DFT results

Calculations on Se for Si in the film (site 5, with 7 Ti and 1 Ge as neighbours) at a contact of amorphous Ti0.50(Si,Ge)0.50 on Si0.5Ge0.5, sample 21 with r2SCAN (VASP, relaxed) yield a ΔE_seg (bulk reference) of -2.66 eV, a Φ_Bn shift of 0.115 eV and a volume change on adding the dopant of 8.21 Å^3.